Compound & Case & Theory & Remark & Result \\
\hline
gas-phase reaction SiMe3(NiPr2) → SiHMe3 + iPrN=CMe2 & - & r2SCAN-D4//PBE0-D3(BJ) & not checked against measurements & heat of reaction at 298 K (ΔH, negative if exothermic) 106.2 kJ mol⁻¹ \\
rutile TiO2 with 1 Si for Ti in 8 formula units & (110) film clamped to the lattice of MoO2, space group Cm, the ideal rutile cell's axes a ≤ b, single domain at 0 K and fixed strain & DFT-LDA & the same calculation in r2SCAN+rVV10 missed its lab check; for one orientation of the dopants; the cell is polar, so this may be a frozen ferroelectric's response; undoped rutile TiO2 comes out much too soft & smallest principal component of the static permittivity tensor 38.4; principal static dielectric constant ε_2 (ε_1 ≤ ε_2 ≤ ε_3) 61.0; largest principal static dielectric constant 69.6 \\